Calculated properties

| Compound | Symmetry | System | Functional | Remark | Result |
|---|---|---|---|---|---|
| CdTeMoO6 | P-421m | sheet, 1 layer | r²SCAN+D3(BJ) | - | hole mass (harmonic mean over directions) 3.537 m_e |
| ordered SnS0.5Se0.5 | R-3m | Br_Se, 1 of 7 replaced | RPBE | doubtful: it includes the strain energy of another functional's geometry | substitution energy -0.04 eV |
| IrCuAl2 | Cmme | (110) surface, 4.3 Å film | PET-OMat-S (machine-learned potential) | - | surface energy 1.55 J/m² |
| tetragonal MoSi2 | - | - | PBE | - | density of states within about 0.2 eV of the Fermi level 0.088 states/eV per atom |